Simulation summary

With HSE, we obtain for Co_Zr in ZrOTe in P4/nmm, No. 129 a (0/-1) thermodynamic transition level above the valence band edge of 0.34 eV and a (0/-1) thermodynamic transition level below the conduction band edge of 0.95 eV.

Calculations on H_i in Fe2MoP12 in Pbcn, No. 60 with DD-RSH-CAM yield a (+1/0) thermodynamic transition level above the valence band edge of 0.52 eV and a (+1/0) thermodynamic transition level below the conduction band edge of 0.01 eV.

Calculations on O_i in rhombohedral TiBaO3 with HSE yield a (+1/0) thermodynamic transition level above the valence band edge of 0.91 eV, a (+1/0) thermodynamic transition level below the conduction band edge of 3.29 eV, a (0/-2) thermodynamic transition level above the valence band edge of 2.93 eV and a (0/-2) thermodynamic transition level below the conduction band edge of 1.28 eV.

With r2SCAN+rVV10 with HSE06 band edges, we obtain for Cu_i in antifluorite Na2Se (remark: further charges may be stable) a (+2/+1) thermodynamic transition level above the valence band edge of 0.49 eV and a (+2/+1) thermodynamic transition level below the conduction band edge of 2.55 eV.